Simulation summary

We ran r2SCAN-D4//ωB97X-D3(BJ) on the gas-phase DEA reaction OsO3 + e⁻ → OsO2⁻ + O (remark: not checked against measurements) and found that its thermochemical threshold energy at 0 K is 3.70 eV.
When P migration along the Σ5 (310)[001] symmetric tilt grain boundary in fcc Cu is calculated with r²SCAN (remark: this method missed its lab check; may depend on the cell's width), the migration barrier of the P interstitial or interstitialcy (along [1-30]) is 1.35 eV.
We ran a collision-limit estimate on CCSD(T)//PBE0-D3(BJ) on the gas-phase reaction WF2 → WF + F (remark: not checked against measurements; spin-orbit coupling is treated only roughly; a ground state's spin is unsure) and found that its log10 of an upper bound on the high-pressure rate constant in s⁻¹ (200 °C) is -48.7, its log10 of an upper bound on the high-pressure rate constant in s⁻¹ (300 °C) is -37.1 and its log10 of an upper bound on the high-pressure rate constant in s⁻¹ (400 °C) is -28.9.
When the reaction La(CO)* + 3 Cl* → La vacancy + LaCl3(CO)(g) at a top La atom (originally bonded to 8 Cl) on LaCl3(10-10) (1.96 nm² cell) is calculated with r2SCAN+rVV10 (remark: not checked against measurements), the desorption energy of the etch product is 4.93 eV.
We ran r2SCAN+rVV10 on the reaction Si-H + H2O → Si-OH + H2 of one molecule with one Si-H bond in hydrogenated amorphous silicon carbonitride (SiCN:H) with 39% H (modelled as Si36N22C28H54) (at one 1.5 Å bond picked for a low transition state, with the attacked Si bonded to 1 H, 1 N and 2 C, and the leaving H to 1 Si, in the product) (remark: the glass is a bond-switching model) and found that its distance from the attacked Si to the molecule's O is 1.66 Å.
When CH3CH2CH3 adsorbed on Ru(0001) is calculated with RPBE//rev-vdW-DF2 (remark: the same calculation in rev-vdW-DF2 missed its lab check), the adsorption energy (negative if bound) is 0.28 eV and the formation energy (against CH4(g) and H2(g)) is 1.88 eV.
When interstitial O in non-crystalline In-Ga oxide of metal ratio In:Ga = 2:1 (at a site where it rests at charge 0 as a peroxide ion, with O bonded to Ga at 2.02 Å, Ga at 2.02 Å, In at 2.30 Å, and O bonded to In at 2.20 Å, In at 2.21 Å, Fermi level at the conduction band minimum, against ½O2) is calculated with HSE (remark: a learned potential made the glass; not checked against measurements, and a related check on crystals missed; a single hole may be bound too weakly; one site in one model), the formation energy (charge -1) is 0.64 eV.
When an O atom (bonded to 1 In and 3 Zn; 2.86 Å from the defect) at an O vacancy holding one H (charge +1; as H on metal; the missing O was bonded to 2 In and 2 Zn; nearest metals Zn at 2.0 Å, Zn at 2.0 Å, In at 2.1 Å, Zn at 3.2 Å and Ga at 3.3 Å) in amorphous phase of InGaZnO4 (270 K/ps quench) is calculated with r²SCAN (remark: not checked against measurements; a learned potential made the glass; includes a lasting rearrangement of the glass; without the cell's charged background, about 0.2 eV higher per unit of positive charge; with the core hole its sign may differ), the initial-state O 1s binding-energy shift (relative to its element's mean in the defect-free film) is -0.27 eV and the initial-state O 1s binding-energy shift (relative to the same atom without the defect) is 0.02 eV.